DFT results

Crystal  System  Functional  Remark  Δ(1/κ) at room temperature [m K/kW]
β-Si3N4  N vacancy, 2c (on the threefold axis) N site, charge +1, no free-carrier scattering, 1e20 defects/cm³, averaged over directions  r²SCAN + T-matrix and Boltzmann transport  this method missed its lab check on dopants that give free carriers; the defect's scattering is probably a little low; this method makes the pure crystal's conductivity far too high; a lower structure may have been missed; this charge state may not be the stable one  4.6